compound & symmetry & method & energy of mixing from Cu2HgSnS2Se2 and Ag2HgSnS2Se2 in the P1 structure [meV/atom] \\
\hline
Cu3AgHg2Sn2S4Se4 & P1 & GAM & 9.501 \\